[r2SCAN+U shifted to the HSE06 gap] monoclinic Cr2Te4O11 in P2_1/c, monoclinic: direct absorption edge (α = 1 μm⁻¹) = 3.76 eV, calculated absorption onset energy minus bandgap = 0.05 eV, direct absorption edge (α = 10 μm⁻¹) = 4.73 eV, α_dir(589 nm) = 0.00 per μm, ideal solar cell efficiency for a 0.5 μm thick absorber with direct absorption only = 0.4 %
[r2SCAN shifted to the HSE06 gap] CsSb(PO4)2 in R-3: direct absorption edge (α = 1 μm⁻¹) = 5.56 eV, calculated absorption onset energy minus bandgap = 0.31 eV, direct absorption edge (α = 10 μm⁻¹) = 5.84 eV, α_dir(589 nm) = 0.00 per μm, ideal solar cell efficiency for a 0.5 μm thick absorber with direct absorption only = 0.0 %
[r2SCAN shifted to the HSE06 gap] RbHP2O6 in C2/c: direct absorption edge (α = 1 μm⁻¹) = 7.94 eV, calculated absorption onset energy minus bandgap = 0.70 eV, direct absorption edge (α = 10 μm⁻¹) = 9.21 eV, α_dir(589 nm) = 0.00 per μm, ideal solar cell efficiency for a 0.5 μm thick absorber with direct absorption only = 0.0 %
[r2SCAN shifted to the HSE06 gap] rhombohedral YIrH6 in R-3m, rhombohedral: direct absorption edge (α = 1 μm⁻¹) = 3.79 eV, calculated absorption onset energy minus bandgap = 0.93 eV, direct absorption edge (α = 10 μm⁻¹) = 3.85 eV, α_dir(589 nm) = 0.00 per μm, ideal solar cell efficiency for a 0.5 μm thick absorber with direct absorption only = 0.2 %
[r2SCAN shifted to the HSE06 gap] monoclinic FrAg(NO3)2 in C2/m, monoclinic: direct absorption edge (α = 1 μm⁻¹) = 4.66 eV, calculated absorption onset energy minus bandgap = 0.12 eV, direct absorption edge (α = 10 μm⁻¹) = 4.79 eV, α_dir(589 nm) = 0.00 per μm, ideal solar cell efficiency for a 0.5 μm thick absorber with direct absorption only = 0.0 %
[r2SCAN shifted to the HSE06 gap] monoclinic Ag4P2S7 in C2/c, monoclinic: direct absorption edge (α = 1 μm⁻¹) = 3.32 eV, calculated absorption onset energy minus bandgap = 0.42 eV, direct absorption edge (α = 10 μm⁻¹) = 3.67 eV, α_dir(589 nm) = 0.00 per μm, ideal solar cell efficiency for a 0.5 μm thick absorber with direct absorption only = 2.4 %
[r2SCAN+U shifted to the HSE06 gap] CuMn2(AsO4)2 in P-1: direct absorption edge (α = 1 μm⁻¹) = 2.80 eV, calculated absorption onset energy minus bandgap = 0.09 eV, direct absorption edge (α = 10 μm⁻¹) = 2.90 eV, α_dir(589 nm) = 0.00 per μm, ideal solar cell efficiency for a 0.5 μm thick absorber with direct absorption only = 6.7 %
[r2SCAN shifted to the HSE06 gap] rhombohedral yttrium hydroxide (Y(OH)3) in R-3, rhombohedral: direct absorption edge (α = 1 μm⁻¹) = 6.92 eV, calculated absorption onset energy minus bandgap = 0.21 eV, direct absorption edge (α = 10 μm⁻¹) = 7.80 eV, α_dir(589 nm) = 0.00 per μm, ideal solar cell efficiency for a 0.5 μm thick absorber with direct absorption only = 0.0 %
[r2SCAN+rVV10 shifted to the HSE06 gap] KAgAl2Br8 in P-3: direct absorption edge (α = 1 μm⁻¹) = 5.26 eV, calculated absorption onset energy minus bandgap = 0.83 eV, direct absorption edge (α = 10 μm⁻¹) = 5.92 eV, α_dir(589 nm) = 0.00 per μm, ideal solar cell efficiency for a 0.5 μm thick absorber with direct absorption only = 0.0 %
[r2SCAN+rVV10 shifted to the HSE06 gap] triclinic VP2O4Cl7 in P-1, triclinic: direct absorption edge (α = 1 μm⁻¹) = 3.18 eV, calculated absorption onset energy minus bandgap = 0.02 eV, direct absorption edge (α = 10 μm⁻¹) = 3.19 eV, α_dir(589 nm) = 0.00 per μm, ideal solar cell efficiency for a 0.5 μm thick absorber with direct absorption only = 2.9 %
[r2SCAN shifted to the HSE06 gap] monoclinic Sr2ZnMoO6 in C2/m, monoclinic: direct absorption edge (α = 1 μm⁻¹) = 3.78 eV, calculated absorption onset energy minus bandgap = 0.16 eV, direct absorption edge (α = 10 μm⁻¹) = 3.90 eV, α_dir(589 nm) = 0.00 per μm, ideal solar cell efficiency for a 0.5 μm thick absorber with direct absorption only = 0.3 %
[r2SCAN shifted to the HSE06 gap] rhombohedral BaCd(CO3)2 in R-3, rhombohedral: direct absorption edge (α = 1 μm⁻¹) = 6.01 eV, calculated absorption onset energy minus bandgap = 0.55 eV, direct absorption edge (α = 10 μm⁻¹) = 6.96 eV, α_dir(589 nm) = 0.00 per μm, ideal solar cell efficiency for a 0.5 μm thick absorber with direct absorption only = 0.0 %
[r2SCAN+rVV10 shifted to the HSE06 gap] orthorhombic AsHS2 in Pna2_1, orthorhombic: direct absorption edge (α = 1 μm⁻¹) = 3.55 eV, calculated absorption onset energy minus bandgap = 0.13 eV, direct absorption edge (α = 10 μm⁻¹) = 3.60 eV, α_dir(589 nm) = 0.00 per μm, ideal solar cell efficiency for a 0.5 μm thick absorber with direct absorption only = 1.0 %
[r2SCAN shifted to the HSE06 gap] tetragonal Cu2CdF8 in I422, tetragonal: direct absorption edge (α = 1 μm⁻¹) = 3.84 eV, calculated absorption onset energy minus bandgap = 0.13 eV, direct absorption edge (α = 10 μm⁻¹) = 4.04 eV, α_dir(589 nm) = 0.00 per μm, ideal solar cell efficiency for a 0.5 μm thick absorber with direct absorption only = 0.2 %
[r2SCAN+rVV10 shifted to the HSE06 gap] triclinic C16H14Cl2N2 in P-1, triclinic: direct absorption edge (α = 1 μm⁻¹) = 4.16 eV, calculated absorption onset energy minus bandgap = 0.06 eV, direct absorption edge (α = 10 μm⁻¹) = 4.46 eV, α_dir(589 nm) = 0.00 per μm, ideal solar cell efficiency for a 0.5 μm thick absorber with direct absorption only = 0.0 %
[r2SCAN+rVV10 shifted to the HSE06 gap] Sr2MgSe3 in Pnma: direct absorption edge (α = 1 μm⁻¹) = 3.54 eV, calculated absorption onset energy minus bandgap = 0.44 eV, direct absorption edge (α = 10 μm⁻¹) = 4.12 eV, α_dir(589 nm) = 0.00 per μm, ideal solar cell efficiency for a 0.5 μm thick absorber with direct absorption only = 1.0 %
[r2SCAN+rVV10 shifted to the HSE06 gap] Ba3Se2S in C2/c: direct absorption edge (α = 1 μm⁻¹) = 3.07 eV, calculated absorption onset energy minus bandgap = 0.21 eV, direct absorption edge (α = 10 μm⁻¹) = 3.35 eV, α_dir(589 nm) = 0.00 per μm, ideal solar cell efficiency for a 0.5 μm thick absorber with direct absorption only = 3.5 %
[r2SCAN shifted to the HSE06 gap] Na2C2 in I41/acd: direct absorption edge (α = 1 μm⁻¹) = 5.17 eV, calculated absorption onset energy minus bandgap = 0.49 eV, direct absorption edge (α = 10 μm⁻¹) = 5.89 eV, α_dir(589 nm) = 0.00 per μm, ideal solar cell efficiency for a 0.5 μm thick absorber with direct absorption only = 0.0 %
[r2SCAN+rVV10 shifted to the HSE06 gap] triclinic C20H12ClFO2S in P-1, triclinic: direct absorption edge (α = 1 μm⁻¹) = 3.31 eV, calculated absorption onset energy minus bandgap = 0.10 eV, direct absorption edge (α = 10 μm⁻¹) = 3.33 eV, α_dir(589 nm) = 0.00 per μm, ideal solar cell efficiency for a 0.5 μm thick absorber with direct absorption only = 2.1 %
[r2SCAN+rVV10 shifted to the HSE06 gap] monoclinic Cs2NaInBr4 in P2/m, monoclinic: direct absorption edge (α = 1 μm⁻¹) = 3.74 eV, calculated absorption onset energy minus bandgap = 0.29 eV, direct absorption edge (α = 10 μm⁻¹) = 4.10 eV, α_dir(589 nm) = 0.00 per μm, ideal solar cell efficiency for a 0.5 μm thick absorber with direct absorption only = 0.4 %
[r2SCAN+rVV10 shifted to the HSE06 gap] Hg2BrF2 in P-1: direct absorption edge (α = 1 μm⁻¹) = 3.22 eV, calculated absorption onset energy minus bandgap = 0.41 eV, direct absorption edge (α = 10 μm⁻¹) = 3.53 eV, α_dir(589 nm) = 0.00 per μm, ideal solar cell efficiency for a 0.5 μm thick absorber with direct absorption only = 2.8 %
[r2SCAN shifted to the HSE06 gap] rhombohedral Tl2Mg(SeO3)2 in R-3m, rhombohedral: direct absorption edge (α = 1 μm⁻¹) = 4.27 eV, calculated absorption onset energy minus bandgap = 0.13 eV, direct absorption edge (α = 10 μm⁻¹) = 4.65 eV, α_dir(589 nm) = 0.00 per μm, ideal solar cell efficiency for a 0.5 μm thick absorber with direct absorption only = 0.0 %
[r2SCAN shifted to the HSE06 gap] monoclinic Er(IO3)3 in P2_1/c, monoclinic (remark: 4f levels left out): direct absorption edge (α = 1 μm⁻¹) = 5.20 eV, calculated absorption onset energy minus bandgap = 0.06 eV, direct absorption edge (α = 10 μm⁻¹) = 5.31 eV, α_dir(589 nm) = 0.00 per μm, ideal solar cell efficiency for a 0.5 μm thick absorber with direct absorption only = 0.0 %
[r2SCAN+U shifted to the HSE06 gap] HoFeO3 in Pnma (remark: 4f levels left out): direct absorption edge (α = 1 μm⁻¹) = 3.73 eV, calculated absorption onset energy minus bandgap = 0.08 eV, direct absorption edge (α = 10 μm⁻¹) = 3.94 eV, α_dir(589 nm) = 0.00 per μm, ideal solar cell efficiency for a 0.5 μm thick absorber with direct absorption only = 0.5 %